DFT results

## the reaction (Cp)* → CHCHCHCHCH* on Al-terminated θ-CuAl2(001)
RPBE//rev-vdW-DF2 results
intrinsic activation energy of the surface step, from the adsorbed reactant: 1.61 eV

## 5-layer WS₂ with AbA CaC AcA CbC BcB stacking, sites lettered from the bottom, anions in capitals
rev-vdW-DF2 with spin-orbit coupling results
remark: not checked against measurements
⟨φ⟩_2 − ⟨φ⟩_1 (layer averages of the electrostatic potential at the atoms, numbered from the lowest layer): 67.7 mV
⟨φ⟩_3 − ⟨φ⟩_2 (layer averages of the electrostatic potential at the atoms, numbered from the lowest layer): 0.1 mV
⟨φ⟩_4 − ⟨φ⟩_3 (layer averages of the electrostatic potential at the atoms, numbered from the lowest layer): -60.2 mV
⟨φ⟩_5 − ⟨φ⟩_4 (layer averages of the electrostatic potential at the atoms, numbered from the lowest layer): -9.0 mV

## surface reaction BOC(CH₃)(CHC(CH₃)(O))(ads) → acac(ads) + B(ads) on Mo(110), acac: acetylacetonate
r2SCAN+rVV10//rev-vdW-DF2 results
remark: the same calculation in rev-vdW-DF2 missed its lab check
intrinsic activation energy of the surface step, from the adsorbed reactant: 0.97 eV

## the aqueous cleavage of the Ge-O bond of Ge(OH)2F-OGe(OH)3 (a cluster model of GeO2) by HF2⁻, 3 further explicit waters, etchant at 1 mol/L, associative path
ωB97M-V/SMD//B3LYP-D4 results
remark: this method missed its lab check
reactant complex (RC) electronic energy relative to infinitely separated reactants: -73.0 kJ mol⁻¹
electronic energy of the first saddle point (Ge–F bond making with H transfer) relative to the separated-reactant asymptote: -69.8 kJ mol⁻¹
electronic energy of INT1 (adduct) relative to the isolated reactants: -106.5 kJ mol⁻¹
electronic energy of the second transition state relative to the separated reactants (Ge-F forms and H transfer): -73.1 kJ/mol
electronic energy change on forming the second intermediate (an adduct) from the isolated reactants: -100.6 kJ mol⁻¹
electronic energy ΔE of the third TS (transfer of H) measured from the isolated reactants: -96.2 kJ mol⁻¹

## amorphous In-Ga-Zn oxide (In:Ga:Zn = 3:2:1), Ga atom (bonded to 4 O at 1.79 to 1.90 Å) (the lower in coupling of 2 such), defect-free, quenched sample 1
r2SCAN with semicore states results
remark: such values missed their lab check; a learned potential made the glass
⁷¹Ga quadrupole coupling C_Q (eQV_zz/h): -20.6 MHz

## hydroxylated α-quartz SiO₂(0001) surface with a geminal silanol density of 9.7 OH/nm², etch step (*O)2SiF(OH) + HF(g) → (*O)SiF2(OH) + *OH (HF breaking the Si-O back bond), 1.44 nm² cell
r2SCAN+rVV10 results
remark: not checked against measurements
energy of adsorption before the reaction step (negative if bound): -0.57 eV
ΔE from the separated reactants to the product: -0.13 eV
lowest reaction energy found among the sites, separated reactants to product: -0.40 eV

## gas-phase dissociative ionization e⁻ + PH2Ph → PHPh + H⁺ + 2 e⁻
PBE0-D3(BJ)//ωB97X-D3(BJ) results
remark: not checked against measurements
0 K thermochemical limit for the reaction: 16.73 eV

## SiI3CH2CHCH2 adsorbed on Si-terminated PtSi(011) (axes b < a < c)
optB88-vdW//rev-vdW-DF2 results
remark: the same calculation in rev-vdW-DF2 missed its lab check
ΔE_ads (negative for stable adsorption): -2.08 eV
formation energy (gas-phase reference states: CH₄, SiH₄, HI, H₂): -1.37 eV

## gas-phase reaction Mo(NEtMe)6 + H2O → Mo(NEtMe)5(OH) + HNEtMe
ωB97M-V//PBE0-D3(BJ) results
remark: not checked against measurements
molar enthalpy of reaction, Δ_rH_m, at 298 K: -39.7 kJ mol⁻¹
Gibbs free energy change of the reaction at 298 K and 1 bar: -58 kJ mol⁻¹
Gibbs free energy change of the reaction at 500 K and 1 bar: -70 kJ mol⁻¹
Gibbs free energy change of the reaction at 700 K and 1 bar: -80 kJ mol⁻¹

## clean W(110), reaction AlMe2(OiPr) → AlC4H10O* + CH3* (AlMe2(OiPr) = isopropoxodimethylaluminium) at a full inhibitor layer of aniline (bound by aniline → C6H6N* + ½ H2; 2.0 per nm²), 1.48 nm² cell, gas at 10 Pa
transition-state theory on r2SCAN+rVV10 results
remark: not checked against measurements; a higher saddle may lie on the way; with estimated vibrations
activation energy for reaction out of the adsorbed state from the Arrhenius equation at 250 °C: 0.17 eV
base-10 logarithm of the Arrhenius A factor for reaction from the adsorbed precursor state in s⁻¹ at 250 °C: 13.1
decadic logarithm of the rate coefficient in s⁻¹ for reaction out of the adsorbed state at 250 °C: 11.4
base-10 logarithm of the reverse rate coefficient in s⁻¹ at 250 °C: 10.3
log10 of the forward rate per site in s⁻¹ at 250 °C, ignoring the reverse reaction: 4.3

## TiSi₂ (Fddd, orthorhombic), glide on (001) with slip vector 1/2[1-10], between atomic planes 2.13 Å apart, axes b < a < c
r2SCAN meta-GGA results
remark: not checked against measurements
unstable stacking fault energy γ_usf with in-plane relaxation also allowed: 1318 mJ/m²
fractional slip displacement at the energy maximum, with lateral as well as normal relaxation: 0.25

## amorphous In-Ga-Zn-O (In:Ga:Zn = 2:1:1), In atom (bonded to 6 O; 3.55 Å from the defect) at an O vacancy (charge +2; the missing O was bonded to 1 In and 2 Ga; nearest metals Ga at 2.3 Å, In at 2.5 Å, Ga at 2.6 Å, In at 3.1 Å and In at 3.6 Å)
r2SCAN meta-GGA results
remark: such values missed their lab check, which had only other elements; a learned potential made the glass
C_Q(¹¹⁵In): -225 MHz
asymmetry parameter η of the electric field gradient tensor: 0.59

## complexation equilibrium [BiF₄(H₂O)]⁻(aq) + F⁻(aq) ⇌ [BiF₅]²⁻(aq) + H₂O
r2SCAN-D4/SMD//B3LYP-D4 with 12 explicit outer waters results
remark: the same calculation in ωB97M-V/SMD missed its lab check; the method's mean absolute error on like measurements is 1.9 log units
log K for binding at 25 °C: -0.6

## amorphous oxide of In and Ga in the atomic ratio 1:1, O atom (bonded to 2 In and 1 Ga; 3.09 Å from the defect) at an O vacancy (charge +2; the missing O was bonded to 2 In and 1 Ga; nearest metals In at 2.2 Å, In at 2.4 Å, Ga at 2.8 Å, Ga at 3.1 Å and Ga at 3.4 Å)
HSE06 on r2SCAN geometries results
remark: such values missed their lab check; a learned potential made the glass; includes a lasting rearrangement of the glass
¹⁷O quadrupole coupling C_Q (eQV_zz/h): 5.59 MHz

## a-InGaZnO₄ at a low density of 5.24 g/cm³, In atom (with a share of the trapped electrons; neighbours O at 2.12, 2.29 and 2.41 Å; nearest metal Ga at 3.07 Å; 4.04 Å from the defect) at interstitial H (charge -1; as a hydroxyl; nearest metals Ga at 2.4 Å, Zn at 2.5 Å, Ga at 3.1 Å, Ga at 3.6 Å and Zn at 3.6 Å)
r2SCAN meta-GGA results
remark: a learned potential made the glass; it may ionize in a larger cell; metals trap two of the electrons, and in HSE06 such forms are almost never as stable as charge +1; includes a lasting rearrangement of the glass
additional s electron count in the atom's sphere compared with its defect-free value: 0.27

## interstitial H in amorphous In-Ga-Zn oxide (In:Ga:Zn = 2:1:2), charge -1, with H bonded to Zn at 1.70 Å, Zn at 1.83 Å, and 2.54 Å from the nearest O
r2SCAN meta-GGA results
remark: a learned potential made the glass; this method's wavenumbers just missed their lab check
maximum harmonic vibrational wavenumber of H: 1392 cm⁻¹
net atomic charge of H from Bader analysis: -0.45 e